When tetragonal TbScGe (100) [I4/mmm] (8.4 Å slab) is calculated with DFT (PBEsol), the mean distance to the nearest neighbour is 2.853 Å, the distance between the film's outermost nuclei is 6.954 Å and the shortest distance between two atoms is 2.718 Å.
We ran r2SCAN meta-GGA on tetragonal AgCu9 (110) [P4/mmm] (7.3 Å slab) and found that its mean distance to the nearest neighbour is 2.482 Å, its distance between the film's outermost nuclei is 6.167 Å and its shortest distance between two atoms is 2.451 Å.
We ran DFT (PBEsol) on a (101) film of Mg2PdSn2 (about 9 Å thick (on the ordered crystal's own axes), with In for the outermost Mg) and found that its mean distance to the nearest neighbour is 2.719 Å, its height between the outermost atoms is 9.289 Å and its distance from a replaced site to the nearest atom of the rest of the film is 2.973 Å.
We ran r2SCAN meta-GGA on trigonal Mg6Pt2Ag (10-10) [P-3m1] (11.9 Å slab) and found that its mean distance to the nearest neighbour is 2.674 Å, its distance between the film's outermost nuclei is 11.26 Å and its shortest distance between two atoms is 2.548 Å.